{"formula": "tetragonal Ni7CuN2", "sg": "P4/mmm", "xc": "HSE12s", "magnetic moment [μB per atom]": 0.46}
{"formula": "orthorhombic In2B2N3As", "sg": "Imm2", "xc": "DFT (PBEsol)", "formation energy [eV per atom]": 0.10}